First-principles data

[LC-ωPBE-D3(BJ)/SMD//B3LYP-D4] Ge-Ge bond of the germanium cluster model Ge(GeH3)3-GeH3 undergoing oxidation by H2O2 plus HCl in aqueous solution, extra explicit H2O: 3, etchant: 1 M and preassociated, oxidation: single-step (remark: this method missed its lab check; ωB97M-V's barriers for Ge and SiGe are far above those from measured etch rates): largest free energy barrier at 25 °C measured from the reactants or any preceding minimum = 172.5 kJ/mol, common logarithm of the transition-state theory (TST) rate per bond per second with 1 molar pre-associated etchant at 25 °C = -17.4
[ωB97M-V/SMD//B3LYP-D4] Si–O bond cleavage in Si(OSiH3)F2-OSiH3 (a cluster model of SiO2) by HF2⁻ in aqueous solution, with 4 extra explicit water molecules and 1 M etchant, via an associative route (remark: this method missed its lab check; rough, as its top isn't a saddle): largest free energy barrier at 25 °C measured from the reactants or any preceding minimum = 26.5 kJ/mol, per-bond log10 TST rate (rate in s⁻¹) for 1 M etchant at T = 25 °C = 8.1
[LC-ωPBE-D3(BJ)/SMD//B3LYP-D4] wet-etch step in which HCl in water breaks the Al-O bond of the Al2O3 cluster model Al(OH)2(H2O)-OAl(OH)2(H2O), 3 additional explicit water molecules, 1 M preassociated etchant, incoming ligand binds to the metal first (remark: this method missed its lab check; the vibrations don't confirm a saddle; the metal has fewer neighbors than in many solids, so may react far more easily than its film; the metal may hold too few waters; ωB97M-V's barriers on metals are below measured ones; forms with a further bridge, which can be much lower, were left out): largest free energy barrier at 25 °C measured from the reactants or any preceding minimum = 51.3 kJ/mol, common logarithm of the transition-state theory (TST) rate per bond per second with 1 molar pre-associated etchant at 25 °C = 3.8
[ωB97M-V/SMD//B3LYP-D4] the aqueous cleavage of the Si-Ge bond of SiH-Ge at a corner of a ten-atom cage cut from silicon and capped with H, as on a (111) face, with Si elsewhere (a cluster model of SiGe) by HF2⁻, 3 further explicit waters, etchant at 1 mol/L, associative path (remark: this method missed its lab check; rough, as its top isn't a saddle; ωB97M-V's barriers for Ge and SiGe are far above those from measured etch rates): largest free energy barrier at 25 °C measured from the reactants or any preceding minimum = 87.4 kJ/mol, per-bond log10 TST rate (rate in s⁻¹) for 1 M etchant at T = 25 °C = -2.5, decimal logarithm of the second-order Eyring rate coefficient per bond in dm³ mol⁻¹ s⁻¹ at 25 °C and infinite dilution = -2.5
[ωB97M-V/SMD//B3LYP-D4] the aqueous cleavage of the Si-O bond of Si(OSiH3)(CH3)2-OSiH3 (a cluster model of a low-k organosilicate) by F⁻ with NH4⁺, 3 further explicit waters, etchant at 1 mol/L, its parts already together, associative path (remark: this method missed its lab check): largest free energy barrier at 25 °C measured from the reactants or any preceding minimum = 78.0 kJ/mol, common logarithm of the transition-state theory (TST) rate per bond per second with 1 molar pre-associated etchant at 25 °C = -0.9
[LC-ωPBE-D3(BJ)/SMD//B3LYP-D4] the aqueous cleavage of the In-Sb bond of In(OH)2(H2O)-SbH2 (a cluster model of InSb) by HBr, 3 further explicit waters, etchant at 1 mol/L, its parts already together, a path on which the metal first binds the new group (remark: this method missed its lab check; the metal has fewer neighbors than in many solids, so may react far more easily than its film; the metal may hold too few waters; ωB97M-V's barriers on metals are below measured ones): largest free energy barrier at 25 °C measured from the reactants or any preceding minimum = 117.1 kJ/mol, common logarithm of the transition-state theory (TST) rate per bond per second with 1 molar pre-associated etchant at 25 °C = -7.7
[PBE0-D3(BJ)/SMD//B3LYP-D4] Si–N bond-breaking reaction between H3PO4 and SiF3-NHSi(NH2)3 (silicon nitride in the cluster approximation) under aqueous conditions, with 3 extra explicit water molecules and 1 M etchant, via an associative route (remark: this method missed its lab check; ωB97M-V's Si-N barriers are far below those from measured etch rates): largest free energy barrier at 25 °C measured from the reactants or any preceding minimum = 33.6 kJ/mol, per-bond log10 TST rate (rate in s⁻¹) for 1 M etchant at T = 25 °C = 6.9
[ωB97M-V/SMD//B3LYP-D4] H2O2-induced oxidation in water of the Si–Sn linkage in a SiH2(OH)–SnH3 cluster representing SiGeSn, 1 M etchant, 3 extra explicit solvent waters, competing path to the lowest found, oxidation in multiple steps (remark: this method missed its lab check): largest free energy barrier at 25 °C measured from the reactants or any preceding minimum = 82.4 kJ/mol
[r2SCAN-D4/SMD//B3LYP-D4] the aqueous oxidation of the Si-H bond of SiH(GeH3)2-H (a cluster model of SiGe) by peracetic acid with HF, 3 further explicit waters, etchant at 1 mol/L, its parts already together, one-step oxidation (remark: this method missed its lab check): largest free energy barrier at 25 °C measured from the reactants or any preceding minimum = 87.7 kJ/mol, common logarithm of the transition-state theory (TST) rate per bond per second with 1 molar pre-associated etchant at 25 °C = -2.6
[ωB97M-V/C-PCM//B3LYP-D4] the aqueous cleavage of the Ge-Se bond of GeH2(OH)-SeGeH3 (a cluster model of GeSe) by HF, 3 further explicit waters, etchant at 1 mol/L, associative path (remark: this method missed its lab check): largest free energy barrier at 25 °C measured from the reactants or any preceding minimum = 76.4 kJ/mol, per-bond log10 TST rate (rate in s⁻¹) for 1 M etchant at T = 25 °C = -0.6
[ωB97M-V/C-PCM//B3LYP-D4] H3O⁺-assisted hydrolysis of Zr(OH)3–OZr(OH)3 (a cluster mimicking ZrO2) at the Zr–O bond in water, hydrolytic pathway, 1 M etchant, 2 added explicit waters (remark: this method missed its lab check; the metal has fewer neighbors than in many solids, so may react far more easily than its film; the metal may hold too few waters; ωB97M-V's barriers on metals are below measured ones; forms with a further bridge, which can be much lower, were left out): largest free energy barrier at 25 °C measured from the reactants or any preceding minimum = 59.9 kJ/mol, per-bond log10 TST rate (rate in s⁻¹) for 1 M etchant at T = 25 °C = 2.3
[PBE0-D3(BJ)/SMD//B3LYP-D4] wet-etch step in which HF in water breaks the Ge-O bond of Ge(OH)3-OSiH3 (cluster model of the oxide formed on SiGe), with 2 extra explicit water molecules and 1 M etchant, via an associative route (remark: this method missed its lab check): largest free energy barrier at 25 °C measured from the reactants or any preceding minimum = 36.6 kJ/mol, per-bond log10 TST rate (rate in s⁻¹) for 1 M etchant at T = 25 °C = 6.4
[ωB97M-V/SMD//B3LYP-D4] Si–N bond cleavage in the silicon nitride cluster model Si(NHSiH3)2(NH2)-NHSiH3 by F⁻ with NH4⁺ in aqueous solution, 3 extra explicit H2O, [preassociated etchant] = 1 M, associative alternative to the lowest-energy path found (remark: this method missed its lab check; ωB97M-V's Si-N barriers are far below those from measured etch rates): largest free energy barrier at 25 °C measured from the reactants or any preceding minimum = 59.1 kJ/mol
[r2SCAN-D4/SMD//B3LYP-D4] aqueous cleavage of the Si-O bond of Si(OH)3-OAs(OH)2 (a cluster model of arsenic-doped oxide) by water (helped by NH3), 1 M etchant, 3 more waters treated explicitly, associative channel, distinct from the lowest-lying path found (remark: this method missed its lab check): largest free energy barrier at 25 °C measured from the reactants or any preceding minimum = 57.3 kJ/mol
[ωB97M-V/C-PCM//B3LYP-D4] aqueous-phase H2O2 oxidation of the Si-Si bond in a SiF3-Si(SiH3)2GeH3 cluster representing SiGe, extra explicit H2O: 3, etchant: 1 mol/L, reaction type: multistep oxidation (remark: this method missed its lab check): largest free energy barrier at 25 °C measured from the reactants or any preceding minimum = 69.1 kJ/mol, per-bond log10 TST rate (rate in s⁻¹) for 1 M etchant at T = 25 °C = 0.7
[r2SCAN-D4/SMD//B3LYP-D4] wet-etch step in which HBr in water breaks the In-P bond of the InP cluster model In(OH)2(H2O)-PH2, 3 additional explicit water molecules, 1 M preassociated etchant, incoming ligand binds to the metal first (remark: this method missed its lab check; the metal has fewer neighbors than in many solids, so may react far more easily than its film; the metal may hold too few waters; ωB97M-V's barriers on metals are below measured ones): largest free energy barrier at 25 °C measured from the reactants or any preceding minimum = 76.7 kJ/mol, common logarithm of the transition-state theory (TST) rate per bond per second with 1 molar pre-associated etchant at 25 °C = -0.6
[r2SCAN-D4/SMD//B3LYP-D4] the aqueous cleavage of the Si-H bond of Si-H at a corner of a ten-atom cage cut from silicon and capped with H, as on a (111) face (a cluster model of silicon) by F⁻ with NH4⁺, 3 further explicit waters, etchant at 1 mol/L, its parts already together, an alternative to the lowest path found, associative path (remark: this method missed its lab check; rough, as a constrained structure stands in for a saddle): largest free energy barrier at 25 °C measured from the reactants or any preceding minimum = 126.5 kJ/mol
[r2SCAN-D4/SMD//B3LYP-D4] wet-etch step in which H3PO4 in water breaks the Cd-S bond of the CdS cluster model Cd(OH)(H2O)2-SH, 3 additional explicit water molecules, 1 M etchant, direct pathway without adduct formation (remark: this method missed its lab check; the metal has fewer neighbors than in many solids, so may react far more easily than its film; the metal may hold too few waters; ωB97M-V's barriers on metals are below measured ones): Δ‡G at 25 °C (greatest increase from the reactants or any preceding local minimum, counting those off the path) = 49.0 kJ/mol, per-bond log10 TST rate (rate in s⁻¹) for 1 M etchant at T = 25 °C = 4.2
[ωB97M-V/SMD//B3LYP-D4] oxidation of the Ge–H bond in the SiGe cluster model Ge(SiH3)3–H by H2SO5 in aqueous solution, extra explicit H2O: 3, etchant: 1 M and preassociated, oxidation: single-step (remark: this method missed its lab check; B3LYP-D4 and ωB97M-V disagree, so the saddle may be misplaced; probably too high, as this functional overestimates saddles with a long O-O bond; ωB97M-V's barriers for Ge and SiGe are far above those from measured etch rates): largest free energy barrier at 25 °C measured from the reactants or any preceding minimum = 125.6 kJ/mol, common logarithm of the transition-state theory (TST) rate per bond per second with 1 molar pre-associated etchant at 25 °C = -9.2
[ωB97M-V/SMD//B3LYP-D4] W–O bond cleavage in WO2(OH)-OWO2OH (WO3 cluster model) by HF2⁻ and NH4⁺ in aqueous solution, 3 additional explicit water molecules, 1 M preassociated etchant, incoming ligand binds to the metal first (remark: this method missed its lab check; the vibrations don't confirm a saddle; the metal has fewer neighbors than in many solids, so may react far more easily than its film; the metal may hold too few waters; ωB97M-V's barriers on metals are below measured ones; forms with a further bridge, which can be much lower, were left out): largest free energy barrier at 25 °C measured from the reactants or any preceding minimum = 55.2 kJ/mol, common logarithm of the transition-state theory (TST) rate per bond per second with 1 molar pre-associated etchant at 25 °C = 3.1
[ωB97M-V/C-PCM//B3LYP-D4] the aqueous cleavage of the Si-N bond of SiF3-NHSi(NH2)3 (a cluster model of silicon nitride) by acid hydrolysis with H3O⁺, 3 further explicit waters, etchant at 1 mol/L, associative path (remark: this method missed its lab check; ωB97M-V's Si-N barriers are far below those from measured etch rates): largest free energy barrier at 25 °C measured from the reactants or any preceding minimum = 38.8 kJ/mol, per-bond log10 TST rate (rate in s⁻¹) for 1 M etchant at T = 25 °C = 6.0
[r2SCAN-D4/SMD//B3LYP-D4] HF-induced Si-Si cleavage of the SiGe model cluster SiF3-Si(SiH3)2GeH3 in water, with 3 extra explicit water molecules and 1 M etchant, via an associative route (remark: this method missed its lab check; B3LYP-D4 and ωB97M-V disagree, so the saddle may be misplaced): largest free energy barrier at 25 °C measured from the reactants or any preceding minimum = 82.4 kJ/mol, per-bond log10 TST rate (rate in s⁻¹) for 1 M etchant at T = 25 °C = -1.6
[r2SCAN-D4/SMD//B3LYP-D4] Ge-Ge bond of the germanium cluster model GeH2(OH)-GeH3 undergoing oxidation by H2O2 plus NH3 in aqueous solution, extra explicit H2O: 3, etchant: 1 M and preassociated, oxidation: single-step (remark: this method missed its lab check; ωB97M-V's barriers for Ge and SiGe are far above those from measured etch rates): largest free energy barrier at 25 °C measured from the reactants or any preceding minimum = 66.1 kJ/mol, common logarithm of the transition-state theory (TST) rate per bond per second with 1 molar pre-associated etchant at 25 °C = 1.2
[PBE0-D3(BJ)/SMD//B3LYP-D4] the aqueous cleavage of the Ge-Si bond of Ge(OH)3-SiH3 (a cluster model of SiGe) by HF with H3O⁺, 3 further explicit waters, etchant at 1 mol/L, its parts already together, associative path (remark: this method missed its lab check; ωB97M-V's barriers for Ge and SiGe are far above those from measured etch rates): Δ‡G at 25 °C (greatest increase from the reactants or any preceding local minimum, counting those off the path) = 188.3 kJ/mol, common logarithm of the transition-state theory (TST) rate per bond per second with 1 molar pre-associated etchant at 25 °C = -20.2
[ωB97M-V/C-PCM//B3LYP-D4] HF2⁻-mediated In–N bond breaking in aqueous [In(OH)3–NH2]⁻ (cluster model for InN under alkaline conditions), explicit solvation by 3 extra H2O, etchant conc. 1 M, alternate mechanism to the lowest found, via initial addition of the new ligand to the metal (remark: this method missed its lab check; continuum solvation is poor at so high a charge; the metal has fewer neighbors than in many solids, so may react far more easily than its film; the metal may hold too few waters; ωB97M-V's barriers on metals are below measured ones): largest free energy barrier at 25 °C measured from the reactants or any preceding minimum = 31.7 kJ/mol
[r2SCAN-D4/SMD//B3LYP-D4] the aqueous oxidation of the Si-Si bond of Si(SiH3)(OH)2-SiH3 (a cluster model of silicon) by ClO⁻, 3 further explicit waters, etchant at 1 mol/L, one-step oxidation (remark: this method missed its lab check; only the oxidant's O transfer was searched, and its Cl transfer may be much faster): largest free energy barrier at 25 °C measured from the reactants or any preceding minimum = 39.7 kJ/mol, per-bond log10 TST rate (rate in s⁻¹) for 1 M etchant at T = 25 °C = 5.8
[ωB97M-V/C-PCM//B3LYP-D4] cleavage by aqueous HCl of the Hf–N bond in a HfF3-NH2 cluster modeling the oxidized surface of hafnium nitride, 3 additional explicit water molecules, 1 M preassociated etchant, incoming ligand binds to the metal first (remark: this method missed its lab check; the metal has fewer neighbors than in many solids, so may react far more easily than its film; the metal may hold too few waters; ωB97M-V's barriers on metals are below measured ones): largest free energy barrier at 25 °C measured from the reactants or any preceding minimum = 39.1 kJ/mol, common logarithm of the transition-state theory (TST) rate per bond per second with 1 molar pre-associated etchant at 25 °C = 6.0
[ωB97M-V/SMD//B3LYP-D4] wet-etch step in which HCl in water breaks the Al-N bond of the AlN cluster model AlF2(H2O)-NHAl(OH)2(H2O), 3 additional explicit water molecules, 1 M preassociated etchant, incoming ligand binds to the metal first (remark: this method missed its lab check; the metal has fewer neighbors than in many solids, so may react far more easily than its film; the metal may hold too few waters; ωB97M-V's barriers on metals are below measured ones; forms with a further bridge, which can be much lower, were left out): largest free energy barrier at 25 °C measured from the reactants or any preceding minimum = 73.4 kJ/mol, common logarithm of the transition-state theory (TST) rate per bond per second with 1 molar pre-associated etchant at 25 °C = -0.1
[ωB97M-V/C-PCM//B3LYP-D4] In-N bond cleavage of InF2(H2O)-NHIn(OH)2(H2O) by aqueous H2O2 on a path conserving the O-O bond of H2O2, with InF2(H2O)-NHIn(OH)2(H2O) a cluster model of InN, explicit solvation by 3 extra H2O, etchant conc. 1 M, alternate mechanism to the lowest found, via initial addition of the new ligand to the metal (remark: this method missed its lab check; the metal has fewer neighbors than in many solids, so may react far more easily than its film; the metal may hold too few waters; ωB97M-V's barriers on metals are below measured ones; forms with a further bridge, which can be much lower, were left out): largest free energy barrier at 25 °C measured from the reactants or any preceding minimum = 73.8 kJ/mol
[r2SCAN-D4/SMD//B3LYP-D4] Si-Si bond cleavage in the anion Si(OH)3-SiH2BH3⁻ by OH⁻ in aqueous solution (B-doped Si cluster model), with 3 extra explicit water molecules and 1 M etchant, via an associative route (remark: this method missed its lab check; continuum solvation is poor at so high a charge): largest free energy barrier at 25 °C measured from the reactants or any preceding minimum = 86.2 kJ/mol, per-bond log10 TST rate (rate in s⁻¹) for 1 M etchant at T = 25 °C = -2.3
[ωB97M-V/C-PCM//B3LYP-D4] wet-etch step in which aqueous F⁻ together with NH4⁺ breaks the Si-O bond of Si(OH)F2-OSi(OH)3 (cluster model for SiO2), extra explicit H2O: 3, etchant: 1 mol/L, preassociated, mechanism: associative (remark: this method missed its lab check): largest free energy barrier at 25 °C measured from the reactants or any preceding minimum = 74.4 kJ/mol, common logarithm of the transition-state theory (TST) rate per bond per second with 1 molar pre-associated etchant at 25 °C = -0.2
[r2SCAN-D4/SMD//B3LYP-D4] aqueous-phase Si–N bond scission by HF + H3O⁺ in the SiCN model cluster SiF3-NHSi(CH3)3, 3 extra explicit H2O, [preassociated etchant] = 1 M, associative alternative to the lowest-energy path found (remark: this method missed its lab check; rough, as a constrained structure stands in for a saddle; ωB97M-V's Si-N barriers are far below those from measured etch rates): largest free energy barrier at 25 °C measured from the reactants or any preceding minimum = 80.2 kJ/mol